First-principles data

Q: What does DFT (r2SCAN) give for monoclinic TaLa₄As₂Te (space group P2/m)?
A: The DOS near EF (about ±0.2 eV) is 0.900 states/eV per atom, the Voigt–Reuss–Hill shear modulus is 27.16 GPa, the Hill-averaged Young's modulus is 70.74 GPa, the Poisson's ratio (Voigt–Reuss–Hill average) is 0.302, the polycrystalline longitudinal sound velocity is 3.744 km/s and the S-wave velocity of the polycrystalline material is 1.993 km/s.

Task: estimate the DFT (r2SCAN) result for Co2Ag2Cu3 (space group R3m) (at 6 GPa).
Answer: DOS near EF (about ±0.2 eV) 0.441 states/eV per atom, spin polarization around the Fermi energy -39.04 % and highest spin moment of any atom 1.958 Bohr magnetons

Task: estimate the TASK result for tetragonal PbNb₇ (space group I4/mmm).
Answer: DOS near EF (about ±0.2 eV) 1.065 states/eV per atom

Task: estimate the DFT (r2SCAN) result for trigonal InAlPBi (space group P3m1).
Answer: DOS near EF (about ±0.2 eV) 0.165 states/eV per atom, ⟨vF⟩ 3.345 10⁵ m/s, Voigt–Reuss–Hill shear modulus 21.15 GPa, Hill-averaged Young's modulus 55.75 GPa, C11 76.15 GPa and C12 38.23 GPa

Task: estimate the r2SCAN+rVV10 result for orthorhombic Al₂Ni₂PtCu (space group Amm2) (+0.8% uniaxial strain along [001]).
Answer: DOS near EF (about ±0.2 eV) 0.409 states/eV per atom, elastic strain energy 0.359 meV atom⁻¹ and uniaxial stress σ (positive in tension) 1.102 GPa

Task: estimate the mBEEF result for rhombohedral CrLa₂MgO₆ (space group R3̄).
Answer: DOS near EF (about ±0.2 eV) 0.544 states/eV per atom, spin polarization around the Fermi energy 100 % and highest spin moment of any atom 2.090 Bohr magnetons

Q: What does rMS-RPBEl give for L12 Co₃Ta (-1.5% uniaxial strain along [111])?
A: The DOS near EF (about ±0.2 eV) is 0.650 states/eV per atom, the ⟨vF⟩ is 3.065 10⁵ m/s, the elastic strain energy is 4.047 meV atom⁻¹ and the uniaxial stress σ (positive in tension) is -7.238 GPa.

Task: estimate the DFT (PBEsol) result for monoclinic Nb₇V₂ (space group C2/m) (at 2 GPa).
Answer: DOS near EF (about ±0.2 eV) 1.532 states/eV per atom, Voigt–Reuss–Hill shear modulus 30.54 GPa, Hill-averaged Young's modulus 86.94 GPa, Poisson's ratio (Voigt–Reuss–Hill average) 0.423, polycrystalline longitudinal sound velocity 5.212 km/s and S-wave velocity of the polycrystalline material 1.898 km/s

Task: estimate the PBEsol+SOC result for rhombohedral AuNi (space group R3̄m) (on the lattice of PtAu).
Answer: DOS near EF (about ±0.2 eV) 1.506 states/eV per atom, highest spin moment of any atom 0.563 Bohr magnetons and largest single-atom μ_orb (magnitude) 0.086 Bohr magnetons

Task: estimate the DFT (PBEsol) result for SrMgGe4 (space group P6/mmm) (remark: doubtful).
Answer: DOS near EF (about ±0.2 eV) 0.394 states/eV per atom

Task: estimate the DFT (r2SCAN) result for AuVS2 (space group R-3m).
Answer: DOS near EF (about ±0.2 eV) 0.487 states/eV per atom and ⟨vF⟩ 3.437 10⁵ m/s

Q: What does hybrid DFT (HSE06) give for Co2PtMn (space group Pmmm) (remark: not the ground state)?
A: The DOS near EF (about ±0.2 eV) is 0.335 states/eV per atom, the spin polarization around the Fermi energy is -46.73 % and the highest spin moment of any atom is 3.724 Bohr magnetons.